formula; symmetry; theory; enthalpy of mixing ΔH_mix from the Pmm2 end members In2Ga2P3As and In2Ga2P3Sb [meV per atom]
In6Ga6P9SbAs2; Pm; PBEsol; 2.559